DFT results

With PBEsol, we obtain for Ba2Al4Si3Ge (P-4m2) a calculated band gap of 0.0 eV.
With r2SCAN, we obtain for LuNbS₄ (C2/c, #15) a volume per atom of 21 Å³ per atom.
Calculations on KSbS2 (P-3m1) with BEEF-vdW (remark: without LO-TO splitting) yield a highest phonon wavenumber at q = 0 (without LO–TO splitting) of 246 1/cm.
Calculations on LaAg₄Zn₂ (I4/mmm, #139) with PBEsol yield a volume per atom of 18 Å³ per atom.
Calculations on EuAgSn₃ (I4mm, #107) with r2SCAN (remark: without LO-TO splitting) yield a highest phonon wavenumber at q = 0 (without LO–TO splitting) of 178 1/cm.
Calculations on Mg₄SnSiO₈ (P3m1, #156) with PBEsol yield a lowest zone-centre optic mode frequency (negative when imaginary) of 97.21 1/cm, a ⟨ε_∞⟩ of 3.282, an isotropic average of the lattice thermal conductivity tensor at 300 K of 2.714 W/m-K, a lattice thermal conductivity perpendicular to the c axis at 300 K of 2.474 W/m-K, a lattice thermal conductivity κ_L along c at 300 K of 3.193 W/m-K and a direction-averaged lattice contribution to the thermal conductivity at 300 K with every element isotopically pure of 2.731 W/m-K.
With AM05, we obtain for LiSrRhF₆ (P312, #149) a calculated direct band gap of 2.041 eV.
With r2SCAN, we obtain for Sr2AuP (R-3m) a D_calc of 5.307 g/cm³, an average nearest-neighbor distance of 3.096 angstrom, an a-axis length of 4.518 angstrom, a lattice parameter c of 21.41 angstrom and a shortest distance between gold and a neighbouring atom of 3.310 angstrom.